First-principles data

strontium copper ruthenium oxide (Sr6CuRu2O12) (space group C2/m) by r2SCAN -> distance to the next valence band of its spin 0.47 eV
rubidium cadmium plutonium selenide (Rb2CdPuSe4) (space group P2/m) by r2SCAN+rVV10 -> distance to the next valence band of its spin 0.00 eV
MnSrSbF (space group P4/nmm) by r2SCAN -> distance to the next valence band of its spin 0.00 eV
titanium tungsten oxide (TiWO4) (space group P2/m) by r2SCAN+U -> distance to the next valence band of its spin 0.26 eV
Fe5SbP6O24 (space group P1) by r2SCAN+U -> distance to the next valence band of its spin 0.47 eV, distance to the valence top of the other spin 1.18 eV
iron gallium sulfide (FeGa2S4) (space group I-42m) by r2SCAN -> distance to the next valence band of its spin 0.79 eV
UP2O6F2 (space group P-3m1) by r2SCAN+rVV10 -> distance to the next valence band of its spin 0.09 eV
NpO6S (space group P21/c) by r2SCAN -> distance to the next valence band of its spin 0.00 eV, distance to the valence top of the other spin 0.62 eV
NaCrHfS4 (space group P2/m) by r2SCAN -> distance to the next valence band of its spin 0.06 eV
RaMnO2Br (space group Cmcm) by r2SCAN+U -> distance to the next valence band of its spin 0.12 eV
CuSeO3 (space group P21/c) by r2SCAN -> distance to the next valence band of its spin 0.00 eV
elpasolite CrKCs2F6 by r2SCAN+U -> distance to the next valence band of its spin 0.00 eV, distance to the valence top of the other spin 2.27 eV
Mn2Rb3Cl2F5 (space group I4/mmm) by r2SCAN+U -> distance to the next valence band of its spin 0.00 eV
Li2V2Se3S (space group P3m1) by r2SCAN -> distance to the next valence band of its spin 0.10 eV
lithium silver technetium fluoride (LiAgTcF6) (space group P-31c) by r2SCAN -> distance to the next valence band of its spin 0.00 eV
Rb2TcI2Br4 (space group C2/m) by r2SCAN+rVV10 -> distance to the next valence band of its spin 0.00 eV
CaZn2IrO6 (space group C2/c) by r2SCAN -> distance to the next valence band of its spin 0.36 eV
calcium yttrium molybdenum oxide (CaY2MoO6) (space group P1) by r2SCAN+U -> distance to the next valence band of its spin 0.01 eV
C24H32CoN10O10 (space group P-1) by r2SCAN+rVV10 -> distance to the next valence band of its spin 0.06 eV, distance to the valence top of the other spin 0.29 eV
calcium bismuth indium oxide (CaBiIn2O6) (space group R3) by r2SCAN -> distance to the next valence band of its spin 1.21 eV
C16H20Fe4MoN4O20 (space group I-42m) by r2SCAN+rVV10 -> distance to the next valence band of its spin 1.43 eV
CaZn2TcN4 (space group Pmn21) by r2SCAN -> distance to the next valence band of its spin 0.00 eV
strontium silver fluoride (Sr2AgF6) (space group Cmce) by r2SCAN -> distance to the next valence band of its spin 0.00 eV, distance to the valence top of the other spin 0.62 eV
Na3MnIn3Br8 (space group R-3m) by r2SCAN+U+rVV10 -> distance to the next valence band of its spin 0.22 eV
RaCu3O4 (space group Cmmm) by r2SCAN -> distance to the next valence band of its spin 0.66 eV
huntite-type YFe3B4O12 (space group R32) by r2SCAN+U -> distance to the next valence band of its spin 0.14 eV
rubidium copper uranium sulfide (Rb2Cu2US4) (space group C2/m) by r2SCAN -> distance to the next valence band of its spin 0.39 eV
barium neptunium selenide (Ba2Np3Se8) (space group C2/m) by r2SCAN+rVV10 -> distance to the next valence band of its spin 0.06 eV
BaUMoO6 (space group C2/c) by r2SCAN+U -> distance to the next valence band of its spin 0.00 eV
ZnMo2O4 (space group Fd-3m) by r2SCAN+U -> distance to the next valence band of its spin 0.09 eV
CrNb3P6O24 (space group R3) by r2SCAN+U -> distance to the next valence band of its spin 0.00 eV, distance to the valence top of the other spin 0.80 eV
strontium magnesium iron oxide (SrMg14FeO16) (space group Pmmm) by r2SCAN+U -> distance to the next valence band of its spin 0.54 eV